With DD-r2SCAN, we obtain for lanthanum on the zirconium site in zircon-type ZrSiO4 (in its lowest form at each charge) (remark: not checked against measurements) a relaxation volume at charge -1, Fermi level at the top of the valence band of 17.6 Å3, a charge-state -1 relaxation volume, Fermi level pinned to the conduction band edge of 13.3 Å3, a rate of change of the formation energy with equibiaxial tensile strain in (001), charge -1, Fermi level at the top of the valence band of -342 meV/% and a slope of defect formation energy vs. tensile strain, uniaxial stress along [100], charge -1, Fermi level at the valence band edge of -162 meV/%.

Calculations on the reaction Ru(acac)2(CO)2* → Ru(acac)(CO)2* + acac* on Ru(0001) precovered with 1.3 acac per nm² (1.59 nm² cell, acac: acetylacetonate) with optB88-vdW//rev-vdW-DF2 (remark: the same calculation in rev-vdW-DF2 missed its lab check on clean surfaces' barriers; the barrier may be too high, as the path starts above the reactants' lowest state; the saddle is mainly another motion than the bond's breaking) yield an activation energy (E_a) relative to the adsorbed reactant state of 1.10 eV.

Calculations on the surface reaction Al(CH3)3(ads) + TaF5(ads) → Al(CH3)3F(ads) + TaF4(ads) on Al-terminated Al3Ta(110) with r2SCAN+rVV10//rev-vdW-DF2 (remark: this method puts whole depositions too far uphill) yield an energy change of the surface reaction, each species adsorbed on its own of 0.16 eV.

Calculations on an oxygen vacancy defect in ferroelectric orthorhombic HfO2 (on the O site with 4 Hf neighbours at a mean 2.18 Å, net spin 0 μB at charge +2 and 1 μB at charge +1, in a metastable form at charge +1) with r²SCAN yield a total mass-weighted distortion ΔQ (+2/+1) of 5.24 amu^½ Å and a maximum atomic displacement between charge states +2 and +1 of 0.29 Å.

With r2SCAN+rVV10, we obtain for Ca/Hf co-substituted wurtzite GaN with cation-site fractions of 4.17% Ca and 4.17% Hf (stress-free, one quasi-random Ga44Ca2Hf2N48 cell, uniform polarization reversal through the layered hexagonal structure) an anion switching displacement relative to the cations (mean) of 1.264 Å and an anion effective charge Z_eff averaged over its displacement of -2.98 e.

Calculations on a free-standing (101) film of 8 cation layers cut from polar orthorhombic (Pca21) ZrO2 (polar axis c, with 1 × (NH2⁻ added on the positive face and H⁺ added on the negative face) per 37 Å² cell) with LDA on r2SCAN+rVV10 geometries (remark: not checked against measurements) yield an E_surf (mean of both faces, relative to the crystal and free NH3 at 0 K) of 1.45 J m⁻², an energy measured from the monoclinic (P21/c) bulk and a reservoir of free NH3 at 0 K of 458.6 meV per cation, a parent bulk phase energy with the monoclinic (P21/c) bulk set to zero of 40.1 meV per cation and a NH3 adsorption energy per pair of charges placed on the faces, relative to the clean slab (negative if exothermic) of -2.667 eV.

With r2SCAN+rVV10, we obtain for W_6/W2N(001), tetragonal β-Mo2N prototype, unterminated (lowest form found, unreacted with the surface) (remark: this method missed its lab check; a larger cell may hold a lower, longer shape; rests on an intact structure that is metastable against reacting with the surface; the slab's magnetism may be an artefact; the surface is metastable, as it has a lower form) a binding energy per atom relative to isolated adatoms (positive = bound) of 1.00 eV, an energy to remove one atom from the cluster as an isolated adatom of 1.36 eV, a formation energy per atom relative to the bulk metal of 1.55 eV, a binding energy per atom relative to free atoms (positive = bound) of 6.80 eV, a reaction energy for dissociation into adsorbed fragments of 4 and 2 atoms of 2.03 eV and a reaction energy for dissociation into adsorbed fragments of 3 and 3 atoms of 1.84 eV.

With PBE0-D3(BJ)//ωB97X-D3(BJ), we obtain for the gas-phase ion-pair dissociation e⁻ + Ni(O)H → NiO⁺ + H⁻ + e⁻ (remark: not checked against measurements; a ground state's spin is unsure) a reaction threshold energy from thermochemistry at 0 K of 10.59 eV.